Simulation summary

We ran r2SCAN meta-GGA on Al<sub>4</sub>Si<sub>2</sub>C<sub>5</sub> [R-3m] and found that its magnetic moment per atom is 0.0 Bohr magnetons per atom. When Mg2TiIr5B2 [P4/mbm] is calculated with DFT (PBEsol), the mean linear thermal expansion coefficient at 300 K (full QHA, PBEsol) is 7.7 10⁻⁶/K and the magnitude ratio of negative to positive mode contributions to the CTE at 300 K (PBEsol) is 0.0 %. When LiGa<sub>2</sub> [Imma] is calculated with r2SCAN meta-GGA, the total DOS at the Fermi energy is 0.21 per eV per atom. We ran r2SCAN meta-GGA on Ti3MoB2 [Amm2] and found that its V/N is 12 Å^3/atom. We ran r2SCAN+rVV10 on CsSeCN (cesium selenocyanate) [Pnma] and found that its theoretical band gap is 4.2 eV. When Ca<sub>2</sub>Pt<sub>4</sub>Zn<sub>3</sub>Al<sub>3</sub> [P6/mmm] is calculated with r2SCAN+rVV10, the magnetic moment per atom is 0.0 Bohr magnetons per atom. When LaB<sub>2</sub>C<sub>4</sub> [C2/c] is calculated with r2SCAN meta-GGA, the V/N is 12 Å^3/atom. We ran r2SCAN, of the electrons alone, at long wavelengths on Mg<sub>2</sub>TaN<sub>3</sub> [Immm] and found that its refractive index (RI) is 2.909 and its linear birefringence is 0.627. When CaGa<sub>2</sub>N<sub>2</sub> [P6<sub>3</sub>/mmc] is calculated with r2SCAN meta-GGA, the shear modulus μ is 103 GPa and the Young modulus is 246 GPa. We ran DFT (PBEsol) on LiBeSb [F-43m] and found that its D<sub>calc</sub> is 4.61 g/cc. We ran r2SCAN meta-GGA on RbAuF<sub>2</sub> [R-3m] and found that its high-frequency dielectric constant is 2.37, its frequency of the lowest-lying optic mode at the zone centre is 83 cm⁻¹ and its max. Gamma-point phonon frequency (incl. LO/TO splitting) is 571 cm⁻¹. We ran r2SCAN meta-GGA on Nb<sub>11</sub>Pt<sub>5</sub> [I-42m] and found that its degree of current spin polarization (negative when minority-spin dominated) is 0.0 %, its lowest intraband plasma frequency over all polarization directions is 1.92 eV, its intraband plasma frequency maximised over crystal directions is 2.26 eV, its resistivity–mean free path product is 20.0 10⁻¹⁶ Ω m², its ρλ along the best axis is 18.9 10⁻¹⁶ Ω m² and its resistivity × electron MFP, worst axis is 22.4 10⁻¹⁶ Ω m². When delta-aluminium oxyhydroxide [Pmn2<sub>1</sub>] (gap: G0W0) is calculated with the Bethe-Salpeter equation (on r2SCAN's bands, from G0W0's gap), the theoretical first bright exciton energy (based on the G0W0 gap) is 8.96 eV. We ran r2SCAN+rVV10 on Ge<sub>2</sub>S<sub>3</sub> [C2/c] and found that its V/N is 22 Å^3/atom. When Mg<sub>3</sub>Ir<sub>2</sub>H<sub>6</sub> [P-3m1] is calculated with r2SCAN meta-GGA, the formation enthalpy is -0.5 eV/atom. When NpS<sub>2</sub> [Fm-3m] is calculated with r2SCAN meta-GGA, the V/N is 23 Å^3/atom. When TiAl<sub>2</sub>Si [I4/mmm] is calculated with anisotropic Eliashberg theory in r2SCAN, the anisotropic Migdal–Eliashberg critical temperature T<sub>c</sub> calculated with r²SCAN is 2.9 K. When Sr<sub>3</sub>BAsO<sub>3</sub> [P6<sub>3</sub>/mmc] is calculated with a learned potential, quasi-harmonic to first order, on a structure that the potential relaxed and DFT didn't, the orientationally averaged coefficient of linear thermal expansion α at 300 K from a machine-learned interatomic potential is 11.7 10⁻⁶/K, the mean linear thermal expansion coefficient from 300 to 1000 K predicted by a machine-learning potential is 12.5 10⁻⁶/K, the MLIP-predicted mode-averaged Gruneisen parameter at T = 300 K is 1.24, the constant-volume temperature derivative of pressure at 300 K from a machine-learned force field is 2.08 MPa/K, the a-axis CTE at 300 K (MLIP) is 9.7 10⁻⁶/K and the linear thermal expansion coefficient along the b axis at 300 K from a machine-learned potential is 9.7 10⁻⁶/K. When Na<sub>2</sub>ZnGeO<sub>4</sub> [Pc] is calculated with r2SCAN meta-GGA, the electron DOS mass is 0.38 m_e, the electron effective mass in the lightest direction is 0.37 m_e, the electron effective mass in the heaviest direction is 0.40 m_e, the energy separation to the next conduction band at the CBM is 3.55 eV, the hole density-of-states effective mass is 11.02 m_e and the smallest principal effective mass of holes is 5.45 m_e. When Li3MoF6 [R32] is calculated with r2SCAN+U, the theoretical band gap is 4.8 eV. We ran r2SCAN meta-GGA on ThBe<sub>2</sub>Ge<sub>2</sub> [I4/mmm] and found that its magnetic moment per atom is 0.0 Bohr magnetons per atom. We ran isotropic Eliashberg theory in PBEsol on LiCaAl<sub>2</sub>Si<sub>2</sub> [P6<sub>3</sub>/mmc] and found that its isotropic Eliashberg T<sub>c</sub> is 0.2 K. We ran r2SCAN meta-GGA on PbPo(BO<sub>3</sub>)<sub>2</sub> [R-3] and found that its magnetic moment per atom is 0.0 Bohr magnetons per atom. When Li2Hg2GeSe5 [C2] is calculated with r2SCAN meta-GGA, the formation enthalpy is -0.6 eV/atom.